Computed values

crystal, case, theory, remark, energy of the saddle point relative to the starting site (without zero-point energy) [eV]
inward diffusion of B at the Al-terminated RuAl(100) surface, "1.4 B atoms/nm², from its most stable site on the surface to that up to 2.15 Å deep", rev-vdW-DF2, "not checked against measurements; not the effective barrier, as the route passes a lower minimum that would trap the atom", 0.69
outward O diffusion at the Ni-terminated (100) surface of δ-Ni2Si, "axes b < a < c, 1.9 O atoms/nm², from its most stable site 2.15 to 4.3 Å deep to that up to 2.15 Å deep", BEEF-vdW on rescaled rev-vdW-DF2 geometries, "not checked against measurements; a lower route may have been missed; not the effective barrier, as the route passes a lower minimum that would trap the atom", 1.06
sulfur outdiffusion at the ruthenium (10-10) surface, "1.4 S atoms/nm², from its most stable site 2.15 to 4.3 Å deep to that on the surface", rev-vdW-DF2, "not checked against measurements; metastable, as a structure with a displaced host atom lies lower; the saddle leads to a state with a displaced host atom; not the effective barrier, as the route passes a lower minimum that would trap the atom", 0.09